First-principles data

tetragonal (P42/nmc) ZrO2 with Sn on 25% of the cation sites, stress-free, one quasi-random Zr24Sn8O64 cell
functional: PBEsol
remark: not checked against measurements; the tetragonal cell is distorted, and is tetragonal only on average
shortest axis of the pseudocubic unit cell: 5.072 Å
intermediate edge length of the pseudocubic cell: 5.091 Å
largest pseudocubic lattice parameter: 5.273 Å

monoclinic (P21/c) HfO2 with Al on 6.25% of the cation sites and V on 6.25% of the cation sites, stress-free, one quasi-random Hf28Al2V2O64 cell
functional: LDA
remark: not checked against measurements
shortest axis of the pseudocubic unit cell: 5.006 Å
intermediate edge length of the pseudocubic cell: 5.078 Å
largest pseudocubic lattice parameter: 5.205 Å

m-HfO2 (space group P21/c) with substitutional Al at 12.5% of cation sites and F at 6.25% of anion sites, stress-free, Hf28Al4O60F4 SQS supercell, one configuration
functional: HSE06
remark: not checked against measurements
shortest axis of the pseudocubic unit cell: 5.082 Å
intermediate edge length of the pseudocubic cell: 5.096 Å
largest pseudocubic lattice parameter: 5.331 Å

Ce-doped t-HfO2 (P42/nmc, 18.8% Ce on cation sites), stress-free, Hf26Ce6O64 SQS supercell, one configuration
functional: r2SCAN+rVV10
remark: the tetragonal cell is distorted, and is tetragonal only on average
shortest axis of the pseudocubic unit cell: 5.145 Å
intermediate edge length of the pseudocubic cell: 5.147 Å
largest pseudocubic lattice parameter: 5.209 Å